First-principles data

When HP-bismuth trioxide is calculated with DFT (r2SCAN), the net magnetic moment is 0.0 μB per atom.
When AgZn2InTe4 (#121) is calculated with DFT (r2SCAN), the electronic permittivity by r2SCAN is 8.69.